| crystal | case | functional | remark | C_Q(²H) [MHz] | EFG tensor asymmetry |
|---|---|---|---|---|---|
| amorphous In-Ga mixed oxide with a molar In-to-Ga ratio of 1:1 | H atom (neighbours In at 1.82 Å (which has 5 O), In at 2.44 Å (5 O); nearest O at 2.49 and 2.55 Å) at an O vacancy holding one H (charge -1; as H on metal; the missing O was bonded to 3 In and 1 Ga; nearest metals In at 1.6 Å, Ga at 1.7 Å, In at 2.4 Å, In at 2.4 Å and Ga at 3.6 Å) | HSE06 on r2SCAN geometries | such values missed their lab check, which had only other elements; a learned potential made the glass; metals trap two of the electrons, and in HSE06 such forms are almost never as stable as charge +1 | 0.046 | 0.18 |